We ran r²SCAN on orthorhombic CuPt₆Co₅ in Cmmm and found that its min. optical phonon freq. at Γ (imag. as negative) is 70.50 1/cm.

We ran GGA-PBEsol on Ge3Si2C in I-4m2 and found that its min. optical phonon freq. at Γ (imag. as negative) is 86.26 1/cm.

When orthorhombic potassium tin tribromide (KSnBr₃) in Cmcm is calculated with GGA-PBEsol, the min. optical phonon freq. at Γ (imag. as negative) is 13.26 1/cm.

When tetragonal ZnCo₂Ge in P4/mmm is calculated with MACE-MPA-0 (machine-learned potential), the min. optical phonon freq. at Γ (imag. as negative) is 145.1 1/cm.

We ran GGA-PBEsol on orthorhombic Al₂Au₂U in Cmme (remark: not the ground state) and found that its min. optical phonon freq. at Γ (imag. as negative) is 47.89 1/cm.

We ran GGA-PBEsol on monoclinic AlCdCuS₃ in Cm and found that its min. optical phonon freq. at Γ (imag. as negative) is 58.77 1/cm.

We ran MACE-MPA-0 (machine-learned potential) on rhombohedral Rh₂Ir₇La₃ in R-3m and found that its min. optical phonon freq. at Γ (imag. as negative) is 36.45 1/cm.

When CaY2Cu in P4/mmm is calculated with GGA-PBEsol, the min. optical phonon freq. at Γ (imag. as negative) is 82.38 1/cm.

When tetragonal Pt₂IrNb₃ in P4/mmm is calculated with PET-OMAD-S (machine-learned potential), the min. optical phonon freq. at Γ (imag. as negative) is 71.21 1/cm.

When orthorhombic NiY₂P in Amm2 is calculated with WC, the min. optical phonon freq. at Γ (imag. as negative) is 131.5 1/cm.

We ran GGA-PBEsol on trigonal In₃AuCo in P3m1 and found that its min. optical phonon freq. at Γ (imag. as negative) is 70.61 1/cm.

When tetragonal SnRh₂Y in I4/mmm is calculated with MACE-MPA-0 (machine-learned potential) (remark: doubtful: it relaxed to a cell whose proportions differ from the given one's by over 8%), the min. optical phonon freq. at Γ (imag. as negative) is 119.7 1/cm.